ordered HgSe$_{0.8}$Te$_{0.2}$ (R3m), -1.5% biaxial strain in the (0001) plane
functional: PET-MAD-S 1.6 (machine-learned potential)
volume: 30 Å³/atom